{"compound": "Ti3C2N", "space_group": "Immm", "system": "(001) surface", "method": "the study of adsorption in HSE06 (starting from r²SCAN's structures)", "E_ad of H using HSE06 [eV]": -0.13, "E_ad of Cl using HSE06 [eV]": -0.70, "HSE06 adsorption energy difference ΔE_H* − ΔE_Cl* [eV]": 0.57}
{"compound": "CaZr₈Mo₄Sn₃B₂₀ (0001) surface", "space_group": "P3̄m1, No. 164", "method": "the study of adsorption in HSE06 (starting from r²SCAN's structures)", "E_ad of H using HSE06 [eV]": 0.57, "ΔE_ads(CO) at the HSE06 level [eV]": -0.42, "HSE06 adsorption energy difference E_ads(H) − E_ads(CO) [eV]": 0.99}
{"compound": "Rb2CuAs", "space_group": "Cmcm", "system": "(100) surface, slab: large", "method": "the study of adsorption in HSE06 (starting from r²SCAN+rVV10's structures)", "remark": "at this coverage", "E_ad of H using HSE06 [eV]": 0.47}
{"compound": "Ni2CuZn2Ga", "space_group": "P4/mmm", "system": "(103) surface", "method": "the study of adsorption in HSE06 (starting from r²SCAN's structures)", "E_ad of H using HSE06 [eV]": -0.44, "ΔE_ads(CH₃) at the HSE06 level [eV]": 1.03, "HSE06 adsorption energy difference E_ads(H) − E_ads(CH₃) [eV]": -1.47}
{"compound": "Zr3Bi", "space_group": "Cmcm", "system": "(010) surface", "method": "the study of adsorption in HSE06 (starting from r²SCAN's structures)", "E_ad of H using HSE06 [eV]": -0.25}
{"compound": "intermetallic Ni₃CuZn₄ (101) surface", "space_group": "I4/mmm, No. 139", "system": "slab: large", "method": "the study of adsorption in HSE06 (starting from r²SCAN's structures)", "E_ad of H using HSE06 [eV]": -0.70, "ΔE_ads(CH₃) at the HSE06 level [eV]": 0.69, "HSE06 adsorption energy difference E_ads(H) − E_ads(CH₃) [eV]": -1.39}
{"compound": "CuGaSi₂P₄ (010) surface", "space_group": "Pc, No. 7", "system": "slab: large", "method": "the study of adsorption in HSE06 (starting from r²SCAN's structures)", "E_ad of H using HSE06 [eV]": -0.44}
{"compound": "zinc titanium sulfide Zn₁₂TiS₁₃", "space_group": "R3, No. 146", "system": "(527̄0) slab", "method": "the study of adsorption in HSE06 (starting from r²SCAN's structures)", "remark": "on one of two sides that nearly tie", "E_ad of H using HSE06 [eV]": -0.13}